Simulation summary

We ran HSE06 on r²SCAN+rVV10 geometries on a NaCl-type MgO–ZnO superlattice with (111) orientation (3 and 1 cation planes in turn, stress-free) (remark: not checked against measurements) and found that its E − [0.75 E(rs-MgO) + 0.25 E(wz-ZnO)] is 65.6 meV per formula unit.